DFT results

Within LDA, BaSrHfZrO6 (P4/nmm) (remark: doubtful: it includes the strain energy of another functional's geometry) is found to have a ΔE_f of -3.84 eV/atom.
ordered GeS0.5Se0.5 (Amm2) was studied in LDA (remark: doubtful: it includes the strain energy of another functional's geometry), where its ΔE_f equals -0.25 eV/atom.
Within PET-OMat-S (machine-learned potential), Zn4S2TeSe (P-4m2) is found to have a ΔE_f of -0.67 eV/atom.
Zr2TiSnTe8 (P2/m) was studied in PBEsol (remark: doubtful: it includes the strain energy of another functional's geometry), where its ΔE_f equals -0.59 eV/atom.